Computed values

CdZn4Te5 (space group I-4); HSE06; calculated VBM–CBM gap: 2.06 eV
La₁₁ScGa₂₀O₄₈ (space group F222); HSE06; calculated VBM–CBM gap: 4.83 eV
AlS (space group P63/mmc); HSE06; calculated VBM–CBM gap: 2.10 eV
SrZr₇SbO₁₆ (space group P1); r²SCAN0; calculated VBM–CBM gap: 2.85 eV
Mo₃Zn₂N (space group P4₁32); HSE06; calculated VBM–CBM gap: 0.00 eV
CdAlCl₄ (space group P1̄); HSE06; calculated VBM–CBM gap: 3.85 eV
Li₃AuS₂ (space group Ibam); r²SCAN+rVV10; calculated VBM–CBM gap: 2.27 eV
ordered Mg₀.₅Zn₀.₅Se (space group Pmn2₁); HSE06; calculated VBM–CBM gap: 2.93 eV
Ca₈Mn₁₅GeSb₁₆ (space group Cm); HSE06; calculated VBM–CBM gap: 0.61 eV
Rb₃AuSn₄ (space group Pmmn); an optimally tuned hybrid with spin-orbit coupling; calculated VBM–CBM gap: 1.05 eV
LiInW₂O₈ (space group C2/c); DD-r²SCANH with spin-orbit coupling; calculated VBM–CBM gap: 5.47 eV
NdLuO₃ (space group Pnma); HSE06 (remark: 4f levels left out); calculated VBM–CBM gap: 6.24 eV
Mg₈Hg₃SnS₁₂ (space group P1); r²SCANh; calculated VBM–CBM gap: 1.79 eV
Cu₂HgGeSe₂S₂ (space group C2); HSE06; calculated VBM–CBM gap: 0.82 eV
Sc₆CuAl₃ (space group C2/m); r2SCAN; calculated VBM–CBM gap: 0.00 eV
Cu₂AlBS₄ (space group I4̄); r2SCAN; calculated VBM–CBM gap: 2.15 eV
GaGeSe (space group R3̄m); HSE06; calculated VBM–CBM gap: 1.02 eV
La₈Ga₇VO₂₄ (space group P1̄); HSE06; calculated VBM–CBM gap: 3.20 eV
scheelite ThGeO₄; r2SCAN; calculated VBM–CBM gap: 4.80 eV
FeAl2O4 (space group I41/amd); r²SCANh; calculated VBM–CBM gap: 2.47 eV
BiSc₆Se₃ (space group P2₁/m); HSE06; calculated VBM–CBM gap: 0.00 eV
ErO(NO₃) (space group Aem2); HSE06 (remark: 4f levels left out); calculated VBM–CBM gap: 4.56 eV
AgCuHgSiS₄ (space group I4̄); HSE06; calculated VBM–CBM gap: 1.47 eV
arsenopyrite-type FeAsSe; r²SCANh; calculated VBM–CBM gap: 1.18 eV; vs measured: band gap = 0.6 eV (arsenopyrite type, ceramic, thermal gap, from resistivity at 600-900 K, resistivity vs temperature)
LiAg₁₅Al₁₆Se₈S₂₄ (space group P1); r²SCANh; calculated VBM–CBM gap: 3.03 eV
langbeinite-type Cs₂Mg₂W₃O₁₂; HSE06; calculated VBM–CBM gap: 6.40 eV
Cu₁₆Mg₈Sn₇MoTe₃₂ (space group I4̄2m); r²SCAN+rVV10; calculated VBM–CBM gap: 0.47 eV
TaMoN₂ (space group Pmmn); HSE06; calculated VBM–CBM gap: 0.00 eV
LiBaSb (space group P63/mmc); HSE06; calculated VBM–CBM gap: 1.26 eV
LiMn(CO3)2 (space group P-1); HSE06; calculated VBM–CBM gap: 3.04 eV
Y₃IrO₆ (space group R3̄); PBE0; calculated VBM–CBM gap: 4.70 eV
Ca₁₆Ge₁₅O₄₆(CO₂) (space group P1̄); r²SCANh; calculated VBM–CBM gap: 3.59 eV